Computed values

Within LDA, PbMgS2 (space group R-3m) is found to have a me* of 0.30 m_e.

Within PET-OMat-S+D3(BJ) (machine-learned potential), Al4As3P (space group P-43m) is found to have a lowest zone-center optical phonon frequency (negative if imaginary) of 90.47 1/cm.

Within PBEsol+D3, a two-dimensional crystal of GaN is found to have a VBM depth below vacuum of 5.42 eV.

Within PBE, DyTiFe11 (space group Imm2) is found to have an E_form of -0.08 eV per atom.